Computed values

Calculations on Sn on In's site with added F near the interface of amorphous HfO2 on amorphous In2O3 (3.0 Å into the amorphous In2O3 from interface 1) with HISS (remark: one site in one model; a metastable level in HSE06; the same calculation in HSE06 missed its lab check) yield a thermodynamic charge-state transition energy (+1/0) measured from the valence band top of amorphous In2O3 of 1.37 eV.